Calculated properties

* amorphous InZnO_x (In/Zn = 5/1), In atom (bonded to 6 O; 3.32 Å from the defect) at interstitial H (charge +1; as a hydroxyl; nearest metals In at 2.6 Å, In at 2.6 Å, In at 2.6 Å, In at 2.8 Å and Zn at 2.8 Å): LAK on r²SCAN geometries (remark: such values missed their lab check, which had only other elements; a learned potential made the glass; includes a lasting rearrangement of the glass) indium-115 quadrupolar coupling C_Q -111 MHz
* amorphous InZnO_x (In/Zn = 2/1), In atom (bonded to 6 O; to 4 O without the defect; 3.95 Å from the defect) at an O vacancy (charge 0; the missing O was bonded to 3 In; nearest metals In at 1.7 Å, In at 2.1 Å, In at 3.4 Å, In at 3.6 Å and In at 3.8 Å): LAK on r²SCAN geometries (remark: such values missed their lab check, which had only other elements; a learned potential made the glass; it may ionize in a larger cell) indium-115 quadrupolar coupling C_Q 250 MHz
* amorphous In-Ga oxide (In:Ga = 2:1), In atom (bonded to 6 O; 3.39 Å from the defect) at an O vacancy holding one H (charge -1; as H on metal; the missing O was bonded to 1 In and 2 Ga; nearest metals Ga at 1.8 Å, Ga at 2.0 Å, In at 2.4 Å, Ga at 2.8 Å and In at 3.1 Å): LAK on r²SCAN geometries (remark: such values missed their lab check, which had only other elements; a learned potential made the glass; it may ionize in a larger cell; metals trap two of the electrons, and in HSE06 such forms are almost never as stable as charge +1) indium-115 quadrupolar coupling C_Q 144 MHz